Computed values

Within r2SCAN on r2SCAN+rVV10 geometries, Nb-substituted 2H-WS2 (P63/mmc, 3.12% of W replaced, N_Nb = 5.7×10²⁰ cm⁻³) (bulk layered crystal, periodic array of neutral dopants, at the undoped r2SCAN+rVV10 lattice, no spin-orbit coupling) (remark: not checked against measurements) is found to have a penetration of the Fermi level into the valence band of the impurity-free host with as many holes in a uniform negative background of 0.356 eV.

Within PBEsol (partly with r2SCAN force constants) + T-matrix and Boltzmann transport, the Ni(i) defect in InP (indium(III) phosphide) (neutral) (remark: the same calculation in r2SCAN missed its lab check) is found to have a concentration of defects at which the phonon thermal conductivity at 300 K falls by 10% of 2.3e+18 cm⁻³ and a concentration of defects at which the phonon thermal conductivity at 300 K falls by 50% of 4.1e+19 cm⁻³.

Within r2SCAN+rVV10, α-PbO2-type TiO2 with 1 Ga for Ti and 1 Ta for Ti in 16 formula units (lowest arrangement found, stress-free, space group C2) (remark: not checked against measurements; the α-PbO2-type cell's phonons weren't tested) is found to have a smallest unit cell dimension of 4.545 Å, a middle lattice parameter of 4.898 Å, a maximum lattice parameter of 5.506 Å, a V per formula unit of 30.64 Å^3 and a greatest distance of any atom from its ideal site of 0.12 Å.

The reaction Al-N + H2O → Al-OH + H-N of one molecule with one Al-N bond in Al3O3N (amorphous) (at one 1.82 Å bond picked as typical, with the attacked Al bonded to 2 O and 2 N, and the leaving N to 4 Al at angles of 106°, 115° and 127° to the bond) was studied in r2SCAN+rVV10 (remark: this method missed its lab check on reaction energies; a learned potential made the glass; other bonds change too; the search is unsure in glasses with a metal; the attacked bond doesn't fully break), where its free energy change of the reaction at 25 °C with every gaseous species at 1 bar equals 0.65 eV, its free energy change of the reaction at 400 °C with every gaseous species at 1 bar equals 1.33 eV and its free energy change of the reaction at 900 °C with every gaseous species at 1 bar equals 2.23 eV.

an R-type WS2 homobilayer with AbA BcB stacking (at -1% biaxial strain, sites lettered from the bottom, anions in capitals) was studied in HSE06 on r2SCAN+rVV10 geometries (remark: not checked against measurements), where its ΔEVB at K (two highest valence bands) equals 50 meV and its ΔV (electrostatic potential averaged over atomic sites, top layer − bottom layer) equals -44.1 mV.

the reaction Al(acac)Cl* → AlCl* + acac* on Al/Rh-terminated RhAl(110) (acac: acetylacetonate) was studied in harmonic transition-state theory on rev-vdW-DF2 (remark: this method missed its lab check on barriers; no saddle was found on the path), where its log10 k_fwd (s⁻¹) at 200 °C equals 4.4, its log10 k_fwd (s⁻¹) at 300 °C equals 6.5, its log10 k_fwd (s⁻¹) at 400 °C equals 7.8 and its log₁₀(k_−1/s⁻¹), reverse step, per site with θ = 1 for each reacting adsorbate, T = 300 °C equals 13.0.

one nickel atom replacing a host atom in the outermost atomic plane of the stepped (10-15) face of ruthenium was studied in rev-vdW-DF2, where its height of the nickel atom over the uppermost atoms of the pristine surface equals -0.05 Å, its Δr(Ni) relative to the lattice site equals 0.05 Å, its minimum Ni–Ru interatomic distance equals 2.46 Å, its Ni Bader charge equals -0.04 e and its max. host atom displacement equals 0.03 Å.

The etch step *IrF + *F → IrF2(g) (the Ir is an adatom, and takes F from the terrace) on Ir(111) with a terrace F density of 1.0 per nm² (1.02 nm² cell) was studied in transition-state theory on RPBE//r2SCAN+rVV10 (remark: not checked against measurements; a structure isn't fully relaxed; the products lie above the transition state), where its log10[k(25 °C)/s⁻¹] for crossing the barrier equals 5.1, its log10[k(250 °C)/s⁻¹] for crossing the barrier equals 8.3 and its log10[k(600 °C)/s⁻¹] for crossing the barrier equals 10.0.

Within B2GP-PLYP-D3(BJ)//ωB97X-D3(BJ), the gas-phase dissociative ionization e⁻ + Mo(CO)4(NMe3) → Mo(CO)3(NMe3) + CO⁺ + 2 e⁻ (remark: not checked against measurements) is found to have a thermochemical onset at 0 K of 15.62 eV.

the Σ25 [001] symmetrical tilt boundary on the (430) plane in face-centred cubic aluminum was studied in DFT (PBEsol) (remark: the same calculation in r2SCAN missed its lab check), where its specific grain boundary energy equals 0.447 J/m².

the gas-phase dissociation Ru(CO)3(NH3)⁺ → Ru(CO)3 + NH3⁺ was studied in ωB97M-V//ωB97X-D3(BJ) (remark: not checked against measurements), where its energy of dissociation at 0 K equals 5.04 eV.

Within hybrid DFT (HSE06), the Fe(Ti) defect in anatase titania (space group I41/amd, #141) (charge -1, spin 5/2, about D2d symmetry, nucleus: Ti with 6 O at 1.90 to 2.00 Å, 3.03 Å from the atom with the most spin, mean of 4 alike) (remark: not checked against measurements) is found to have an e²qQ/h of ⁴⁷Ti of -4.11 MHz and a ηQ of 0.11.